formula & symmetry & method & remark & alloy formation enthalpy from the C2/m parent compounds LiH$_{3}$O$_{2}$ and LiH$_{3}$S$_{2}$ [meV per atom] \\
\hline
Li2H6S3O & Cm & MACE-MPA-0+D3(BJ) (machine-learned potential) & doubtful: the cell and its end members may not have kept one structure & 70.08 \\